Crystal & Symmetry & Case & Method & Electron affinity [eV] \\
\hline
ordered Ge₀.₂₅Si₀.₇₅ & P4̄m2 & (100)-oriented surface, top layer GeSi, then 2 Si, from the bulk band edges & DFT-HSE06 & 4.36 \\
FeGaF₆ & R3̄ & (011̄2)-oriented surface, top layer half a plane of F, then 2 F, FeGa, 2 F and 2 F, from the bulk band edges & DFT-HSE06 & 6.61 \\
ordered CdTe₀.₂Se₀.₈ & P3m1 & (112̄0)-oriented surface, top layer Cd₅TeSe₄, then Cd₅TeSe₄, from the bulk band edges & r2SCAN+rVV10 & 4.88 \\
LiScSi₂O₆ pyroxene & C2/c & (110)-oriented surface, top layer O, then Sc, from the bulk band edges & DFT-r2SCAN & 2.28 \\
WO3 & P21/c & (001) surface, ending in O over WO2, from the bulk band edges & DFT-HSE06 & 5.95 \\
spinel magnesium gallium oxide & Fd3̄m & (110)-oriented surface, top layer half a plane of Ga, then O, from the bulk band edges & DFT-r2SCAN & 2.95 \\
BaSnGeO5 & C2/c & (110) surface, ending in O over Ba, from the bulk band edges & DFT-r2SCAN & 4.38 \\
AuSeO₃ & P1̄ & (100)-oriented surface, top layer O, then Se and O, from the bulk band edges & r2SCAN+rVV10 & 4.44 \\
strontium monoaluminate & C2 & (100)-oriented surface, top layer Sr, then 2 O, from the bulk band edges & DFT-r2SCAN & 0.78 \\
tetragonal dimagnesium titanate & - & (001)-oriented surface, top layer half a plane of Mg, then O, from the bulk band edges & DFT-r2SCAN & 2.56 \\
Sr₃Cu₂Fe₂O₅Se₂ & I4/mmm & (001)-oriented surface, top layer half a plane of Cu, then Se, from the bulk band edges & DFT-r2SCAN & 4.31 \\
MnC₂O₄·2H₂O & C2/c & (001)-oriented surface, top layer 2 O, then CH₂, from the bulk band edges & r2SCAN+U+rVV10 & 4.36 \\
Pb₃SnTe₄ & Pm3̄m & (100)-oriented surface, top layer Pb₂Te₂, then PbSnTe₂, from the bulk band edges & r2SCAN+rVV10 & 3.57 \\
Mg3MnO2(BO3)2 & C2/m & (11-1) surface, ending in O over O and O, from the bulk band edges & r2SCAN+U & 4.92 \\
AgCuHgSiS₄ & I4̄ & (001)-oriented surface, top layer Cu (out of AgCu), then 2 S, from the bulk band edges & DFT-HSE06 & 4.30 \\
Ruddlesden-Popper dicalcium manganate & I4₁/acd & (001)-oriented surface, top layer O, then Ca, from the bulk band edges & r2SCAN+U & 2.81 \\